Computed values

| crystal | space group | functional | K_0 [GPa] |
|---|---|---|---|
| RuNiCu | I4mm, no. 107 | SevenNet-0 (machine-learned potential) | 180 |
| Ba₄N₂FCl | R3̄m, no. 166 | DFT (PBEsol) | 49 |
| Ag₂SeI₄ | I4/m, no. 87 | optB88-vdW | 16 |
| BaCa₂Bi₂ | P3̄m1, no. 164 | DFT (PBEsol) | 29 |
| Nb₂CuSn | P4/mmm, no. 123 | DFT (PBEsol) | 166 |
| Na₂LuScSeS₃ | Pm, no. 6 | MACE-MPA-0 (machine-learned potential) | 44 |
| LaIn₂BiTe₄ | P2/m, no. 10 | DFT (PBEsol) | 32 |
| HfPb₂GeO₈ | Pmmm, no. 47 | PET-MAD-S 1.6 (machine-learned potential) | 182 |